compound & functional & remark & 0 K dissociation energy [eV] \\
\hline
gas-phase reaction ClF$_{4}$⁻ → ClF$_{3}$ + F⁻ & ωB97M-V//ωB97X-D3(BJ) & not checked against measurements & 2.47 \\